{"formula": "oxygen interstitial near the heterointerface of an amorphous La2O3 film on amorphous SiO2", "case": "on the amorphous SiO2 side of interface 2 at 4.8 Å, 1 O + 1 Si neighbours in the 0 state and 2 Si in the -2 state", "xc": "HSE06", "remark": "one site in one model; includes a wider rearrangement of the stack; the defect moves or rebonds away from this site; not converged with the cell's size; its depth differs with its charge; this method missed its lab check", "effective Hubbard correlation energy U of the defect at charge -1 [eV]": -2.17}
{"formula": "Si-site vacancy in the interface region of SiO2 on a 4H-SiC(1-100) substrate", "case": "4H-SiC side of interface 1, 1.0 Å deep, C_3O_1 site", "xc": "HISS", "remark": "one site in one model; the defect moves or rebonds away from this site; includes a wider rearrangement of the stack; not converged with the cell's size; the same calculation in HSE06 missed its lab check", "effective Hubbard correlation energy U of the defect at charge +2 [eV]": 0.67}
{"formula": "an O vacancy near the interface of HfO2 on Ga-terminated GaAs(001)", "case": "0.4 Å into the amorphous HfO2 from interface 2, the lower cation-terminated (001) face of GaAs against HfO2, at a site bonded to 2 Ga + 1 Hf", "xc": "r2SCAN", "remark": "one site in one model; a lower structure may be missing; the same calculation in HSE06 missed its lab check", "effective Hubbard correlation energy U of the defect at charge +1 [eV]": -0.52}
{"formula": "oxygen interstitial near the heterointerface of an amorphous HfO2 film on amorphous Al2O3", "case": "0.9 Å from interface 2 in a-Al2O3, bonded to 2 O for q = +2 and to 2 Al + 2 Hf for q = -2", "xc": "TASK", "remark": "one site in one model; the defect moves or rebonds away from this site; not converged with the cell's size; its depth differs with its charge; the same calculation in HSE06 missed its lab check", "effective Hubbard correlation energy U of the defect at charge +1 [eV]": -0.22}